Computed values

With mBEEF, we obtain for SrYIr4 (F-43m) a N(E) within ~0.2 eV of EF of 0.914 states/eV per atom.

With r2SCAN, we obtain for Au₃Zn (Cmmm) (at the lattice parameters of Au₃Ag) a N(E) within ~0.2 eV of EF of 0.254 states/eV per atom, an intraband plasma frequency ωp (isotropic average) of 7.622 eV and a mean ρ0 × λ over crystal directions of 10.41 10⁻¹⁶ Ω m².

Calculations on Y₃AgGa₂ (P4/mmm) with HSE06 yield a theoretical band gap of 0.00 eV.

Calculations on NiSi2 (Fm-3m) (+1.5% biaxial strain in the (110) plane) with MACE-MPA-0 (machine-learned potential) (remark: without LO-TO splitting) yield a top zone-centre optical mode of 275 cm⁻¹.

Calculations on MnCo₂Ge (Fm3̄m) (-1.5% (001) biaxial strain) with r²SCAN+rVV10 yield a volume of 11.2 Å³/atom.

With HSE06, we obtain for TaPd₂Cu (I4/mmm) a volume of 14.5 Å³/atom.

With PET-OMAD-S+D3(BJ) (machine-learned potential), we obtain for HgZn₂SeTe₂ (Imm2) a volume of 27.1 Å³/atom.

With r2SCAN, we obtain for GeSi2 (I-4m2) a length of lattice vector a of 3.895 Å, a lattice parameter c of 16.52 Å, a crystallographic density Dx of 3.413 g/cm^3 and a mean nearest-neighbour distance of 2.379 Å.

With HSEsol, we obtain for SrAu2Zn2 (Fmmm) a volume of 21.0 Å³/atom.

Calculations on Ba₂Pt₂SnSbGe₄ (Amm2) with PBEsol yield a transverse wave speed cT in a polycrystalline solid of 2.128 km s⁻¹ and a Debye temperature from elastic constants of 248.8 K.

With r2SCAN, we obtain for Sr₉P₅N (Cm) a frequency of the highest optical mode at Γ in the computed cell of 329.2 cm⁻¹.

Calculations on HfSn₂PtS₈ (C2/m) with PBEsol yield a volume of 22.2 Å³/atom.